K2CoPdF6 (P21/c, #14) | r²SCAN+U | density: 4.14 g/cc | decomposition energy (negative if stable): 6 meV atom⁻¹
Ge2RuI6 (R-3, #148) | r²SCAN+rVV10 | density: 5.57 g/cc | decomposition energy (negative if stable): 82 meV atom⁻¹ | cohesive energy Ec: 2.81 eV atom⁻¹
CsMn2F6 (Fd-3m, #227) | GGA-PBE | density: 3.85 g/cc | decomposition energy (negative if stable): -29 meV atom⁻¹ | cohesive energy Ec: 4.29 eV atom⁻¹ | Fermi-level density of states: 0.20 per eV per atom
Na2BaSn (Fm-3m, #225) | r2SCAN meta-GGA | density: 4.08 g/cc | cohesive energy Ec: 2.27 eV atom⁻¹ | Fermi-level density of states: 0.08 per eV per atom
CaRhP (P63/mmc, #194) | r²SCAN+rVV10 | density: 5.00 g/cc | decomposition energy (negative if stable): 78 meV atom⁻¹ | cohesive energy Ec: 4.92 eV atom⁻¹ | Fermi-level density of states: 0.67 per eV per atom
beryllium silicon nitride (P-4m2, #115) | GGA-PBE | density: 3.21 g/cc | cohesive energy Ec: 5.90 eV atom⁻¹ [observed: BeSiN2 (wurtzite, P63mc): density 3.24 g/cm³ (calculated from lattice parameters, X-ray)]
Li2BaPb3 (P6/mmm, #191) | r2SCAN meta-GGA | density: 7.51 g/cc | decomposition energy (negative if stable): 5 meV atom⁻¹ | cohesive energy Ec: 2.78 eV atom⁻¹ | Fermi-level density of states: 0.35 per eV per atom
Pa3Ge (Pm-3m, #221) | r2SCAN meta-GGA | density: 14.19 g/cc | cohesive energy Ec: 6.07 eV atom⁻¹ | Fermi-level density of states: 1.87 per eV per atom
Ca2FeTiO6 (P21/c, #14) | GGA-PBE | density: 4.30 g/cc | decomposition energy (negative if stable): 21 meV atom⁻¹ | cohesive energy Ec: 5.82 eV atom⁻¹ | Fermi-level density of states: 0.38 per eV per atom
KLiSi2O5 (Cc) | GGA-PBEsol | density: 2.50 g/cc
manganese chromate (I41md, #109) | r²SCAN+rVV10 | density: 5.12 g/cc | decomposition energy (negative if stable): 17 meV atom⁻¹ | cohesive energy Ec: 5.24 eV atom⁻¹ | Fermi-level density of states: 0.14 per eV per atom
chalcopyrite silver indium telluride | r2SCAN meta-GGA | density: 5.82 g/cc | decomposition energy (negative if stable): -37 meV atom⁻¹ | cohesive energy Ec: 2.83 eV atom⁻¹ [observed: density 6.12 g/cm³ (chalcopyrite, X-ray), cohesive energy 2.68 eV per atom (heat of atomization)]